{"compound": "ordered Hf0.5Ti0.5Si(010)", "space_group": "P21/m, No. 11", "system": "t_film = 3.7 Å", "method": "PBEsol", "work function [eV]": 4.2}
{"compound": "Nb2Cr2CN(110)", "space_group": "P4mm, No. 99", "system": "t_film = 4.3 Å", "method": "PBE", "remark": "doubtful", "work function [eV]": 3.7}